PBEsol ΔSCF on r²SCAN+rVV10 geometries gives a surface Hf atom (bonded to 6 O, and to C of the adsorbate; 0.9 Å below the adsorbate-free surface's top heavy atom) beside intact adsorbed AlMe2(OiPr) on bare monoclinic HfO2(-111) (coverage 0.76 per nm²) (remark: its lab check passed, but had no case like this; its calibration, in a metal, may not carry over; less sure for a transition metal in a compound) a Hf 4f7/2 core ionization energy (relative to the vacuum level of the surface with no adsorbate, calibrated using one experimental peak) of 21.40 eV.